DFT results

| Formula | Method | Electron barrier from Al$_{0.8125}$Ga$_{0.1875}$As into AlAs$_{0.6875}$P$_{0.3125}$ [eV] | Hole barrier from Al$_{0.8125}$Ga$_{0.1875}$As into AlAs$_{0.6875}$P$_{0.3125}$ [eV] | Theoretical E$_{g}$(Al$_{0.8125}$Ga$_{0.1875}$As) [eV] | Theoretical E$_{g}$(AlAs$_{0.6875}$P$_{0.3125}$) [eV] |
|---|---|---|---|---|---|
| Al0.8125Ga0.1875As/AlAs0.6875P0.3125 on GaAs0.9375Sb0.0625(001) | HSE06 with spin–orbit coupling | -0.265 | 0.192 | 1.957 | 1.885 |